First-principles data

[r²SCAN] KLi6ZrO6 (R-3m): saturation magnetic polarisation Js = 0.080 T, degree of spin polarisation at the Fermi energy = -99 %
[r²SCAN] Ta2NiAl (P4mm): volume-normalised absorption cross-section of a small spherical particle in water over 400–700 nm = 14 μm²/μm³, volume-normalised absorption cross-section of a small spherical particle in water over 700–1350 nm = 4.8 μm²/μm³
[r²SCAN] Ga12Al6Ge (R-3): formation energy = 0.12 eV per atom
[r²SCAN] LaY3Cu4 (P4/mmm): ε″ (interband, 0.5 eV) = 50, ε″ (interband, 0.75 eV) = 39, ε″ (interband, 1 eV) = 32, ε″ (interband, 1.25 eV) = 20, ε″ (interband, 1.5 eV) = 11, ε″ (interband, 2 eV) = 8.1